Computed values

r²SCAN+rVV10 predicts that the etch reaction CaF2(s) + HCOOH(g) → CaF(HCOO)(g) + HF(g) of CaF2 bulk phase (Fm-3m) has an overall reaction energy per removed atom of 4.18 eV.
r²SCAN+rVV10 gives the reaction H2 → H* + H* (dissociative adsorption) on MgO(100) surface, no adsorbates or surface termination groups (surface supercell of 1.41 nm²) a ZPE contribution to the adsorption energy of the precursor state before reaction of 0.08 eV.